Calculations on NbReS2Te2 [Pm] with GGA-PBE yield a density of states within about 0.4 eV of the Fermi energy of 0.450 states/eV per atom.

Calculations on AuLi2AsS4 [P-42m] with GGA-PBEsol (remark: doubtful: the gap is so narrow that the bands may be inverted) yield an effective mass of electrons of 0.51 m₀.